Calculated properties

hydrogen-passivated Si(100)-2×1 surface with one hydrogen atom on each dimer atom, etch step (*O)(*Si)(*SiH)SiH + HCl(g) → (*O)(*SiH)SiHCl + *SiH (HCl breaking the Si-Si back bond; O inserted in one of its back bonds), simulation cell of 1.18 nm² by transition-state theory on rev-vdW-DF2//r²SCAN+rVV10 (remark: r2SCAN+rVV10 missed its lab check on barriers) => log10 of the rate of crossing the barrier in s⁻¹ (from the gas at 1 Torr, per free site, 25 °C) -17.4, log10 of the rate of crossing the barrier in s⁻¹ (from the gas at 1 Torr, per free site, 250 °C) -8.7, log10 of the rate of crossing the barrier in s⁻¹ (from the gas at 1 Torr, per free site, 600 °C) -4.0, log10 of the rate constant of crossing the barrier in s⁻¹ (from the adsorbed state, 25 °C) -10.7, log10 of the rate constant of crossing the barrier in s⁻¹ (from the adsorbed state, 250 °C) -1.1